* Tl2AsF5 in Cmcm: r2SCAN+rVV10 electron effective mass along c 0.41 m₀, electron effective mass m_e* along the a direction 0.66 m₀, electron m* (∥ b) 1.6 m₀
* Li2CaHfSe4 in P2/m: r²SCAN electron m* (∥ b) 0.23 m₀, electron effective mass along [101] 0.80 m₀, electron m* at 3° relative to [10−1] 7.1 m₀
* Cs3Rb3ZnF8 in R-3m: r²SCAN electron effective mass in the ab plane 0.59 m₀, electron effective mass along c 0.70 m₀
* SrMgPaN3 in P21/m: r²SCAN electron effective mass along a direction 3° from [100] 2.0 m₀, electron m* (∥ b) 3.0 m₀, electron m* at 3° relative to the a–b plane normal 8.1 m₀
* Ag2CrS2F in P-3m1: r²SCAN electron effective mass in the ab plane 0.42 m₀, electron effective mass along c 0.28 m₀
* BiPuCl6 in R-3: r2SCAN+rVV10 electron effective mass in the ab plane 8.3 m₀, electron effective mass along c 6.1 m₀
* LiSnBr3 in Cmc21: r2SCAN+rVV10 electron effective mass m_e* along the a direction 0.32 m₀, electron m* (∥ b) 2.6 m₀, electron effective mass along c 7.2 m₀
* Li3YPu2Te6 in C2/m: r2SCAN+rVV10 electron m* (∥ b) 12 m₀, electron effective mass along a direction 3° from [100] 24 m₀, electron m* at 3° relative to the a–b plane normal 49 m₀
* SrYAgSe3 in P21/m: r2SCAN+rVV10 electron m* (∥ b) 0.32 m₀, electron effective mass along a direction 5° from [100] 0.34 m₀, electron m* at 5° relative to the a–b plane normal 2.1 m₀
* LiAg2Br3 in Cc: r2SCAN+rVV10 electron m* at 7° relative to the a–b plane normal 0.32 m₀, electron m* (∥ b) 0.33 m₀, electron effective mass along a direction 7° from [100] 0.34 m₀
* C18H12N2O2Pt in P21/c: r2SCAN+rVV10 electron m* (∥ b) 8.1 m₀, electron effective mass along a direction 11° from [100] 8.7 m₀, electron m* at 11° relative to the a–b plane normal 16 m₀
* C13H20N2O5 in C2/c: r2SCAN+rVV10 electron m* (∥ b) 1.6 m₀, electron effective mass along c 3.0 m₀, electron effective mass perpendicular to the bc plane 16 m₀